First-principles data

* ZnRh<sub>2</sub>NiC (P4/mmm): MACE-MPA-0 (machine-learned potential) ΔH<sub>f</sub> -0.11 eV atom⁻¹
* RuGaGe (F-43m): PBEsol+DMFT maximum long-time d-shell magnetic moment in the paramagnetic phase 0.070 μ_B, largest equal-time local magnetic moment of any d shell 1.425 μ_B, quasi-particle mass in units of the bare band mass 1.097
* MgZn<sub>7</sub>O<sub>8</sub> (P3m1), -3% biaxial strain in the (0001) plane: MACE-MPA-0 (machine-learned potential) E<sub>strain</sub> 15.55 meV/atom, average in-plane stress (tensile positive) -6.871 GPa
* La<sub>2</sub>O<sub>2</sub>ClI (P4mm): r2SCAN lowest optical-branch frequency at the BZ center (negative for an imaginary mode) 70.79 cm^-1, κ<sub>l</sub>,avg (300 K) 3.947 W/m·K, lattice thermal conductivity κ<sub>⊥</sub> (normal to c) at 300 K 5.441 W/m·K, c-axis lattice thermal conductivity at 300 K 0.957 W/m·K, direction-averaged lattice contribution to the thermal conductivity at 300 K with every element isotopically pure 3.959 W/m·K
* V<sub>3</sub>Se (Pm-3n): HSE03 average DOS within approximately ±0.2 eV of the Fermi level 0.524 states/eV per atom
* V<sub>4</sub>Au (I4/m): PBEsol C33 277.1 GPa, C44 69.19 GPa, Voigt-Reuss-Hill Poisson ratio ν<sub>VRH</sub> 0.344, longitudinal wave velocity of the polycrystalline aggregate 5.497 km s⁻¹, transverse sound velocity v<sub>t</sub> of the polycrystalline aggregate 2.681 km s⁻¹, Debye temperature (elastic) 375.1 K
* Ca<sub>3</sub>GeO (Imma), +0.75% biaxial strain in the (001) plane: r2SCAN E<sub>strain</sub> 1.057 meV/atom, average in-plane stress (tensile positive) 1.067 GPa
* NaF<sub>3</sub> (R-3m): WC (remark: doubtful) directionally averaged hole effective mass (harmonic mean) 6.167 m₀
* NaLi<sub>3</sub>Be<sub>2</sub>S<sub>4</sub> (Cm), at 8 GPa: PBEsol atomic volume 13.5 Å^3/atom
* ScYN<sub>2</sub> (Pmm2): r2SCAN atomic volume 13.1 Å^3/atom
* CdZnSeTe (Pmm2): r2SCAN atomic volume 28.6 Å^3/atom
* Au<sub>2</sub>GeSe<sub>2</sub>Te (Imm2): PET-OMAD-S (machine-learned potential) VRH shear modulus G 11.77 GPa, E<sub>VRH</sub> 33.22 GPa, Voigt-Reuss-Hill Poisson ratio ν<sub>VRH</sub> 0.412, longitudinal wave velocity of the polycrystalline aggregate 3.155 km s⁻¹, transverse sound velocity v<sub>t</sub> of the polycrystalline aggregate 1.222 km s⁻¹, Debye temperature (elastic) 138.5 K
* YZrNi<sub>4</sub>Al<sub>2</sub> (P-6m2): BLYP atomic volume 16.3 Å^3/atom
* W4Si3Ge5 (Imm2), at 10 GPa: PBEsol (remark: without LO-TO splitting) ω<sub>max</sub>(Γ) 387 cm^-1
* MgHgTe2 (I-42d): r2SCAN calculated band gap 1.24 eV
* W2MoC2Si (Amm2): optPBE-vdW average DOS within approximately ±0.2 eV of the Fermi level 0.435 states/eV per atom